Simulation summary

| Formula | Space group | Theory | Result |
|---|---|---|---|
| hexagonal Sc3Ni2PdSn3 | P-62m | DFT-r2SCAN | shear modulus of elasticity 55.5 GPa; Young's modulus of elasticity 143 GPa; lateral contraction ratio ν 0.29; crystallographic density Dx 7.20 g/cm^3; incompressibility K 112 GPa; elastic anisotropy index Aᵁ 0.98 |
| cubic TiCuAuZn | F-43m | DFT-r2SCAN | colour parameter L* 70; a* value 7; CIELAB b* 2; C*ab 7 |